Calculated properties

tetragonal CuAuAgIn (P4/mmm), 1/1 SL | PBE+D4 | cell volume per atom 16.7 Å3/atom
HfTiZr2N4 (Cm), 1 + 1 superlattice | PBE | ρ_calc 8.413 g/cm3 | average nearest-neighbour interatomic distance 2.225 Å | length of lattice vector a 10.55 Å | b-axis lattice constant 3.193 Å | c 5.531 Å | β angle of the conventional unit cell 100.0 degrees